DFT results

Task: estimate the r2SCAN+rVV10 result for the band of the Hf-N stretch of N bonded to two C and Hf (mixed with the skeletal bend at N bonded to two C and Hf; rock of CH3 bonded to N; 2 modes per cell) at the reacting site after the step Ge-O-H* + Hf(NMe2)4 → Ge-O-Hf(NMe2)3* + HNMe2 (earlier: GeCl4 binds at O-H and loses Cl as HCl, then H2O replaces the grafted group's Cl with OH, releasing HCl (three times)) on α-cristobalite SiO₂(101) surface with 4.9 single silanol groups per nm² (A_cell = 1.6 nm²) (remark: the product may have lower forms).
Answer: average length of the stretching bonds 2.063 angstrom, longitudinal Cartesian force constant between the bonded atoms 15.3 eV/Å² and portion of the band attributable to the stated motion 38 %